Calculated properties

a learned potential run on hexagonal NiGa (No. 191) finished: MLIP-predicted minimum pair-swap energy ΔE_swap = 1.91 eV, relative energy of the lowest alternative ordering in a small cell (MLIP) = 225 meV per atom
a learned potential run on trigonal LiZn4N3 (No. 156), pair: Li Zn finished: MLIP-predicted minimum pair-swap energy ΔE_swap = 0.08 eV, relative energy of the lowest alternative ordering in a small cell (MLIP) = -26 meV per atom